Simulation summary

- the gas-phase dissociative electron attachment e⁻ + SbMe2(tBu) → SbMe2 + tBu⁻: ωB97M-V//ωB97X-D3(BJ) (remark: not checked against measurements) Eth (thermochemical, 0 K) 2.29 eV
- gas-phase dissociative electron attachment e⁻ + PhPO3H2 → C6H6O2P (SMILES O=[P](O)c1ccccc1) + OH⁻, parent molecule: phenylphosphonic acid: CCSD(T)//ωB97X-D3(BJ) (remark: not checked against measurements) Eth (thermochemical, 0 K) 3.31 eV
- gas-phase ion-pair formation e⁻ + MoCl4(thf)2 → MoCl4(thf)⁻ + THF⁺ + e⁻, thf: tetrahydrofuran: B2GP-PLYP-D3(BJ)//ωB97X-D3(BJ) (remark: not checked against measurements) Eth (thermochemical, 0 K) 7.69 eV
- gas-phase dissociative electron attachment e⁻ + CoEt(CO)4 → CoEt(CO)3⁻ (rearranged) + CO: B2GP-PLYP-D3(BJ)//ωB97X-D3(BJ) (remark: not checked against measurements; the double hybrid and the other functionals disagree; spin-contaminated) Eth (thermochemical, 0 K) 1.54 eV
- the gas-phase dissociative electron attachment e⁻ + VHEt3 → VHEt2⁻ (rearranged) + C2H5: r²SCAN-D4//ωB97X-D3(BJ) (remark: not checked against measurements) Eth (thermochemical, 0 K) 1.06 eV
- gas-phase channel e⁻ + NbCl5·C5H5N → NbCl4·C5H5N⁺ + Cl + 2 e⁻, py: pyridine: r²SCAN-D4//ωB97X-D3(BJ) (remark: not checked against measurements) Eth (thermochemical, 0 K) 10.04 eV
- gas-phase dissociative ionization e⁻ + Sc(NH2)(OiPr)2 → Sc(NH2)(OiPr)⁺ + OiPr + 2 e⁻: ωB97M-V//ωB97X-D3(BJ) (remark: not checked against measurements) Eth (thermochemical, 0 K) 10.65 eV
- gas-phase ion-pair formation e⁻ + Cu(nacnac)(N2) → Cu(N2)⁻ + nacnac⁺ (rearranged) + e⁻, nacnac: N,N'-dimethyl-2,4-pentanediiminato: B2GP-PLYP-D3(BJ)//ωB97X-D3(BJ) (remark: not checked against measurements) Eth (thermochemical, 0 K) 7.65 eV